We ran HSE06 on orthorhombic BiAuTe3 (space group Cmc2_1, orthorhombic) and found that its theoretical Eg is 0.6 eV.